First-principles data

A surface Ti atom (bonded to 8 Si, and to Si of the adsorbate; level with the adsorbate-free surface's top heavy atom; one of 2 alike) beside reacted SiCl2 (split into Si (on Si and Ti) and 2 × Cl (on Ti)) on clean C54-TiSi2(001) (adsorbate coverage of 0.64 per nm²) was studied in r2SCAN+rVV10 (remark: the thin slab distorts; the surface is metastable, as it has a lower form; other products may be lower), where its minimum Ti–Si bond length equals 2.54 Å, its longest Ti-Si bond distance equals 2.93 Å and its Ti(surface)-Si(adsorbate) bond distance equals 2.87 Å.

Within HSE06 ΔSCF on r2SCAN+rVV10 geometries, a surface F atom (bonded to Mo of the adsorbate; 2.6 Å above the adsorbate-free surface's top heavy atom) beside reacted MoO2Cl2 (turned into Cl2FMoO2 (with F from the slab, on F and Ga)) on GaN(10-10), with one F on each top Ga and one H on each top N (adsorbate coverage of 1.01 per nm²) (remark: its lab check passed, but had no case like this; other products may be lower) is found to have a F 1s core-level binding energy (CLBE, from the surface's pre-adsorption vacuum level, aligned to one measured peak) of 690.38 eV.

Si diffusion in fcc Ir (bulk) was studied in r2SCAN (remark: this method missed its lab check), where its Arrhenius activation energy for diffusion, including any point-defect formation term equals 3.21 eV.

Within HSE06, an O vacancy with Mg in place of Hf beside it near the interface of monoclinic HfO2(001) on amorphous SiO2 (0.2 Å into the monoclinic HfO2 from interface 1) (remark: one site in one model; a metastable level; the defect moves or rebonds away from this site; a nearby site is lower; a lower state of another sort isn't counted; involves a charge at which the stack's own anions bond to each other; this method missed its lab check) is found to have a CTL (+2/+1) relative to the m-HfO2 VBM of 3.15 eV.

Within RPBE ΔSCF on r2SCAN+rVV10 geometries, a surface Ta atom (bonded to 4 N, and to N of the adsorbate; 0.5 Å below the adsorbate-free surface's top heavy atom) beside intact adsorbed W(NtBu)2(NMe2)2 on TaN(100) (cubic, clean, distorted) (adsorbate coverage of 0.65 per nm²) (remark: its lab check passed, but had no case like this; the thin slab distorts; the surface is metastable, as it has a lower form; the slab is probably too thin, so it may be 0.4 eV off; its calibration, in a metal, may not carry over; at best metastable, as a reacted form is lower; a bond of the surface opens) is found to have a Ta 4f7/2 BE (vs. EF, one-point calibration to experiment) of 23.33 eV.

An N atom (bonded to 2 C and Hf) of intact adsorbed Hf(NEtMe)4 on W(110) (clean surface) (adsorbate coverage of 0.67 per nm²) was studied in PBEsol ΔSCF on r2SCAN+rVV10 geometries (remark: not checked against measurements; the hole is probably overscreened in this small cell; a charge-transfer final state, so the main line may lie higher), where its core-level N 1s binding-energy shift (relative to N bonded to 2 C and Hf in gaseous Hf(NEtMe)4, after adding the adsorbate-free surface's work function) equals 0.23 eV.

Within HSE06-D3(BJ)//r2SCAN+rVV10, the etch step CH3Cl(g) → CH3 (on 1 P) + Cl (on 1 Ga) (CH3Cl breaking its C-Cl bond) on clean (110) surface of GaP (A = 1.25 nm² per surface cell) (remark: not checked against measurements) is found to have an E_ads of the reactant prior to reaction (more negative = stronger binding) of -0.63 eV and a reaction energy ΔEr from the isolated reactants to the product of -1.90 eV.

Within HISS, oxygen interstitial close to the amorphous HfO2/amorphous In2O3 interface (1.1 Å into the amorphous In2O3 from interface 2, bonded to 2 In + 1 O at charge +2, bonded to 1 Hf + 3 In at charge -2) (remark: one site in one model; includes a wider rearrangement of the stack; the defect moves or rebonds away from this site; not converged with the cell's size; its depth differs with its charge; the same calculation in HSE06 missed its lab check) is found to have an E(+2/0) − EV, with EV of amorphous In2O3 of 1.87 eV.

Within r2SCAN ΔSCF on r2SCAN+rVV10 geometries, an F atom (in F2S; bonded to S; F-S 1.54 Å) of reacted SF6 (split into F2S (on N) and 4 × F (on Si)) on bare β-Si3N4 (0001) surface (adsorbate coverage of 0.67 per nm²) (remark: its lab check passed, but had no case like this; the surface is metastable, as it has a lower form; other products may be lower) is found to have a F 1s core-level binding energy (CLBE, from the surface's pre-adsorption vacuum level, aligned to one measured peak) of 693.63 eV.

An In atom (neighbours O at 2.11, 2.12, 2.21 and 2.22 Å; H at 1.79 Å; nearest metal In at 3.24 Å; 1.79 Å from the defect) at an O vacancy holding two H (charge +2; as one H on metal and a hydroxyl; the missing O was bonded to 4 In; nearest metals In at 1.9 Å, In at 2.4 Å, In at 2.5 Å, In at 2.9 Å and Zn at 3.5 Å) in a-In-Zn-O (cation ratio In:Zn = 2:1) was studied in HSE06 on r2SCAN geometries (remark: such values missed their lab check, which had only other elements; a learned potential made the glass), where its QCC C_Q for In-115 equals 223 MHz and its asymmetry parameter η of the electric field gradient tensor equals 0.83.

Within r2SCAN with semicore states, an O atom (bonded to 1 In and 3 Zn at 1.94 to 2.24 Å) (the lower in coupling of 2 such) in amorphous In-Zn oxide (In:Zn = 1:5) (defect-free, quenched sample 5) (remark: such values missed their lab check; a learned potential made the glass) is found to have a C_Q (e²qQ/h) of ¹⁷O of -1.92 MHz.

Within r2SCAN ΔSCF on HSE06 geometries, a Ge atom (bonded to 4 Si at 2.38 to 2.40 Å; 3.9 Å from the defect's centre; 0.7 Å into the Si0.5Ge0.5 from the interface) at a Si vacancy (charge 0; 2.0 Å into the Si from the interface) in a stack of pseudomorphic Si0.5Ge0.5 on Si(001) (remark: atoms' shifts narrowly missed their lab check; one small model of the interface) is found to have a Ge 2p chemical shift relative to the same atom in the absence of the defect of -0.12 eV.

iridium interstitial in hydrogenated SiCN glass, 21 at.% hydrogen (charge +2, Fermi level at the gap centre, ⟨lowest-energy site⟩ averaged over the simulation cells) was studied in r2SCAN+rVV10 on r2SCAN geometries (remark: not checked against measurements; the glass is a bond-switching model; the guest binds to a flaw of the glass in some cells; the glass settled further in some cells; an electronic state is unsure), where its solution energy relative to bulk Ir equals 1.74 eV and its solution energy with a gas-phase Ir atom as reference equals -5.84 eV.

Within binary-encounter-Bethe (BEB) theory on G0W0 levels//ωB97X-D3(BJ), gaseous GeCl3(OCH2CF3) (name: trichloro(2,2,2-trifluoroethoxy)germane) (remark: this method missed its lab check) is found to have a peak total electron-impact ionisation cross-section of 20.7 Å².

A N interstitial in MgZn7Se8 in F-43m, #216 (atomically ordered alloy) was studied in r2SCAN, where its net atomic charge of N from Bader analysis, defect charge state +1 equals -1.12 e, its net atomic charge of N from Bader analysis, defect charge state 0 equals -1.12 e and its net atomic charge of N from Bader analysis, defect charge state -1 equals -1.43 e.

Vanadium (V, which isn't a vacancy) on Si's site in 3C-SiC in F-43m (net spin 1 μB at charge 0 and 2 μB at charge -1) was studied in r2SCAN (remark: one charge would lose its carrier to a band; this method missed its lab check), where its (0/-1) acceptor level above the valence band equals 1.84 eV and its (0/-1) acceptor level below the conduction band equals -0.12 eV.

Within r2SCAN with semicore states, a Zn atom (bonded to 4 O at 1.92 to 2.05 Å) (the lower in coupling of 2 such) in a-In-Zn-O (cation ratio In:Zn = 1:2) (defect-free quenched configuration #5) (remark: such values missed their lab check; a learned potential made the glass) is found to have a C_Q (e²qQ/h) of ⁶⁷Zn of -24.7 MHz.

Within r2SCAN, a S-on-Zn antisite in zinc-blende ZnS in F-43m, #216 (charge +2, Cs symmetry, atom: the defect's S, with 2 S as neighbours) (remark: the structure may be metastable in r2SCAN; the ground state's spin is unsure; the defect has a further local mode, which wasn't calculated) is found to have a bond angle S–S–S of 107 deg.

Within B3LYP-D4/C-PCM, the aqueous cleavage of the Si-H bond of SiH3-H by HF with H3O⁺ (3 additional explicit water molecules, 1 M preassociated etchant, direct pathway without adduct formation) (remark: this method missed its lab check) is found to have a ΔG at 25 °C from the lower to the upper of the two points defining the ωB97M-V barrier of 108.5 kJ/mol.

BAs (F-43m) with C on 1.56% of the As sites (5.7×10²⁰ cm⁻³) (periodic array of neutral dopants, at the undoped r2SCAN lattice, no spin-orbit coupling) was studied in TASK on r2SCAN geometries (remark: the same calculation in HSE06 missed its lab check), where its hole Drude effective mass equals 0.295 m_0 and its ωp (unscreened) equals 1.63 eV.

Within binary-encounter-Bethe (BEB) theory on Hartree-Fock orbitals with an ωB97M-V threshold, gaseous SiCl3(SH) (name: trichloro(sulfanyl)silane) (remark: this method missed its lab check) is found to have a peak total electron-impact ionisation cross-section of 14.9 Å².

An O atom (bonded to 3 Ga; 2.89 Å from the defect) at an O vacancy holding one H (charge -1; as H on metal; the missing O was bonded to 3 Ga and 1 Zn; nearest metals Ga at 1.6 Å, Ga at 1.7 Å, Ga at 2.3 Å, Zn at 2.6 Å and Ga at 3.4 Å) in a-Ga-Zn-O (cation ratio Ga:Zn = 5:1) was studied in r2SCAN (remark: such values missed their lab check; a learned potential made the glass; metals trap two of the electrons), where its C_Q (e²qQ/h) of ¹⁷O equals 4.01 MHz and its asymmetry parameter η of the electric field gradient tensor equals 0.41.

a regular Ge-Ge bond with added H near the interface of GeO2 on Ge(001) (1.1 Å into the Ge from interface 1) was studied in HSE06 (remark: one site in one model; the passivant doesn't stay bonded at the defect; the defect moves or rebonds away from this site), where its spin-only total magnetic moment of the supercell, charge state 0 equals 1 μ_B, its length of the shortest bond formed by the H atom, with O, charge state 0 equals 0.968 Å, its intrinsic atomic orbital (IAO) partial charge of H in charge state 0 equals 0.39 e and its largest atomic Hirshfeld spin population, on Ge, charge state 0 equals 0.47 μ_B.

The band of the bend of SiH bonded to three Si (8 modes per cell) at the reacting site after the step Si-H* + MoOCl4 → Si-MoOCl3* + HCl on Si(100)-(2×1), with one H on each dimer atom (1.2 nm² cell) was studied in r2SCAN+rVV10 (remark: the product may have lower forms), where its intensity-weighted ⟨ν̃_harm⟩ equals 623 cm-1 and its harmonic frequency ω of the deuterated analog (D for H) equals 458 cm-1.

Within DD-r2SCAN, Ga on Sn's site next to Nb on Sn's site in rutile SnO2 in P42/mnm (in its lowest form at each charge) (remark: not checked against measurements) is found to have a (+1/0) donor level above the valence band of 0.96 eV, a pressure derivative of the (+1/0) level position above the valence-band maximum of -8 meV/GPa and a linear pressure coefficient of E_CBM − ε(+1/0) of 62 meV/GPa.

Within PBEsol ΔSCF on HSE06 geometries, an O atom (bonded to 1 Zn at 1.99 Å and 3 In at 2.10 to 2.27 Å; 0.2 Å from the defect's centre; 4.1 Å into the amorphous In3GaZn2O8 from the interface) at an O vacancy (charge +2; 4.0 Å into the amorphous In3GaZn2O8 from the interface) in a stack of amorphous HfO2 film on amorphous In3GaZn2O8 (remark: atoms' shifts narrowly missed their lab check; one small model of the interface; atoms move off their sites; the defect has rebonded away from its first site) is found to have an O 1s CLS vs. mean BE inside defect-free a-In3GaZn2O8 of 0.67 eV, an oxygen 1s chemical shift excluding final-state screening, referred to the average photoemission line inside the amorphous In3GaZn2O8 film without the defect of 0.88 eV and a screening contribution to the O 1s binding-energy shift with respect to the average inside the a-In3GaZn2O8 without the defect of -0.21 eV.

An O atom (bonded to 1 In and 2 Ga; 2.79 Å from the defect) at an O vacancy (charge +2; the missing O was bonded to 1 In and 2 Ga; nearest metals Ga at 1.9 Å, In at 2.2 Å, Ga at 2.3 Å, Ga at 3.2 Å and Ga at 3.3 Å) in a-In-Ga-O (cation ratio In:Ga = 1:5) was studied in HSE06 on r2SCAN geometries (remark: such values missed their lab check; a learned potential made the glass), where its C_Q (e²qQ/h) of ¹⁷O equals 6.16 MHz.

Within HSE06 on r2SCAN geometries, an O atom (of a hydroxyl; neighbours Ga at 1.88 Å (which has 5 O), Zn at 1.96 Å (4 O); H at 1.002 Å; 1.0 Å from the defect) at interstitial H (charge +1; as a hydroxyl; nearest metals Zn at 2.3 Å, Ga at 2.3 Å, Zn at 2.8 Å, Ga at 2.9 Å and Ga at 3.0 Å) in amorphous In-Ga-Zn-O (In:Ga:Zn = 1:3:2) (remark: such values missed their lab check; a learned potential made the glass; includes a lasting rearrangement of the glass; the sign means little, as η is near 1) is found to have a C_Q (e²qQ/h) of ¹⁷O of 5.51 MHz and an asymmetry parameter η of the electric field gradient tensor of 0.76.

Within LAK on r2SCAN geometries, a Ga atom (bonded to 4 O; 3.14 Å from the defect) at an O vacancy holding one H (charge +1; as H on metal; the missing O was bonded to 3 In; nearest metals In at 2.0 Å, In at 2.1 Å, In at 2.4 Å, Ga at 3.1 Å and Zn at 3.3 Å) in amorphous In-Ga-Zn oxide (In:Ga:Zn = 2:3:1) (remark: such values missed their lab check; a learned potential made the glass) is found to have a nuclear quadrupole coupling constant C_Q of ⁷¹Ga of -15.0 MHz.

hydrogen interstitial defect in a-In-Hf-O, In/Hf = 5/1 (155-atom model no. 2, EF = E_CBM, chemical potential from ½H2) was studied in HSE06 (relaxed in HSE06) (remark: a learned potential made the glass; not checked against measurements), where its formation energy of the most favorable site in the +1 charge state equals -0.89 eV, its E_form at the most stable site (q = -1, hydride only for q = -1) equals 0.94 eV and its formation energy of a hydroxyl with two nearby trapped electrons at the most stable site in charge state -1 equals 0.55 eV.

Within r2SCAN with HSE06 band edges, Ir incorporated on the Ce sublattice in ceria (CeO2) (remark: spin-orbit coupling matters here, and is left out; less sure for a partly filled d or f shell; r2SCAN misplaces the host's 4f levels; a charge may not be stable; the host's gap may be too narrow) is found to have a (+4/+3) transition level above the valence band of 1.08 eV, a (+4/+3) transition level below the conduction band of 2.54 eV, a (+3/+2) triple donor level above the valence band of 1.13 eV, a (+3/+2) triple donor level below the conduction band of 2.50 eV, a (+2/+1) double donor level above the valence band of 1.16 eV and a (+2/+1) double donor level below the conduction band of 2.47 eV.

Within r2SCAN on r2SCAN+rVV10 geometries, a free-standing (101) film of 6 cation layers cut from anatase (I41/amd) TiO2 (2×1 cell, bare, doped with 2 Al for Ti and 1 O vacancy per 39 Å² cell, dopants in the outermost cation layer) (remark: the same calculation in r2SCAN+rVV10 missed its lab check) is found to have an energy change on moving Al from the slab center to the given site (negative if downhill) of -0.088 eV per Al.